Computed values

With r²SCAN+rVV10, we obtain for zinc-blende-type GaN alloyed with Be and Si at cation fractions of 8.33% and 8.33%, respectively (relaxed lattice parameters and positions (zero stress), one Ga₄₀Be₄Si₄N₄₈ SQS, no configurational averaging) an effective coordination number of N of 3.9 and an average length of bonds to N of 1.904 Å.
Calculations on cation-anion co-doped bulk Al₀.₇₅Sc₀.₂₅N in the graphite-like hexagonal phase (sheets held planar, Ti replacing 8.33% of cations and C replacing 8.33% of anions) (relaxed lattice parameters and positions (zero stress), one Al₃₂Sc₁₂Ti₄C₄N₄₄ SQS, no configurational averaging) with r²SCAN+rVV10 yield an effective coordination number of N of 4.5, an average length of bonds to N of 2.007 Å, an effective coordination number of C of 4.8 and an average length of bonds to C of 2.022 Å.
Calculations on Al₀.₇₅Sc₀.₂₅N in the flat-layer P6_3/mmc-type hexagonal structure (planarity imposed), cation sites 6.25% occupied by Si and 2.08% vacant for charge neutrality (εxx = εyy = -2% referred to the wurtzite phase's (0001) plane, one SQS realization, Al₃₂Sc₁₂Si₃N₄₈) with r²SCAN+rVV10 yield an effective coordination number of N of 3.1 and an average length of bonds to N of 1.823 Å.
Calculations on AlN with dual cation substitution by Zn (16.7%) and Zr (16.7%) in the layered-hexagonal (h-BN-type) phase, layers held planar (εxx = εyy = -2% referred to the wurtzite phase's (0001) plane, one SQS realization, Al₃₂Zn₈Zr₈N₄₈) with r²SCAN+rVV10 yield an effective coordination number of N of 3.2 and an average length of bonds to N of 1.840 Å.
Calculations on GaN with dual cation substitution by Li (2.08%) and Si (4.17%) in the layered-hexagonal (h-BN-type) phase, layers held planar (relaxed lattice parameters and positions (zero stress), one Ga₄₅Si₂LiN₄₈ SQS, no configurational averaging) with r²SCAN+rVV10 yield an effective coordination number of N of 3.5 and an average length of bonds to N of 1.929 Å.
Calculations on GaN with dual cation substitution by Ca (16.7%) and Si (16.7%) in the layered-hexagonal (h-BN-type) phase, layers held planar (εxx = εyy = +2% referred to the wurtzite phase's (0001) plane, one SQS realization, Ga₃₂Ca₈Si₈N₄₈) with r²SCAN+rVV10 yield an effective coordination number of N of 3.1 and an average length of bonds to N of 1.883 Å.
With r²SCAN+rVV10, we obtain for B1-phase GaN with Li occupying 2.08% and Hf occupying 4.17% of cation sites (relaxed lattice parameters and positions (zero stress), one Ga₄₅Hf₂LiN₄₈ SQS, no configurational averaging) an effective coordination number of N of 5.9 and an average length of bonds to N of 2.112 Å.
With r²SCAN+rVV10, we obtain for B1-phase GaN with Zn occupying 12.5% and Ge occupying 12.5% of cation sites (relaxed lattice parameters and positions (zero stress), one Ga₃₆Zn₆Ge₆N₄₈ SQS, no configurational averaging) an effective coordination number of N of 5.8 and an average length of bonds to N of 2.101 Å.